Simulation summary

Crystal & Space group & Functional & Result \\
\hline
K2BiNbO6 & Fm-3m & SCAN & theoretical band gap 0.34 eV \\
NiIr2Sn2 & I41/amd & PBE & largest spin moment on one atom 0.000 μB \\